bare Au(111), ordered monolayer of the amine C18H39N (R-NH2 → RNH2*, R = octadecyl), 4.58 molecules per nm², 1 per cell by rev-vdW-DF2 (remark: not checked against measurements; without the herringbone reconstruction) → per-molecule reaction energy ΔE_r (from the uncoated surface and gaseous reactant, ΔE_r < 0 favorable) -1.89 eV, areal reaction energy ΔE/A (uncoated surface and gas as reference, ΔE < 0 favorable) -8.7 eV/nm², work function of the bare surface 5.44 eV